Computed values

Compound  System  Theory  Remark  Intrinsic-atomic-orbital (IAO) charge of Ge (ground state) [e]
GeO₂-covered Ge(111)  Ge atom (bonded to 1 O at 1.80 Å and 3 Ge at 2.44 to 2.49 Å; 1.0 Å into the Ge from the interface) in a stack  HSE  one small model of the interface  0.49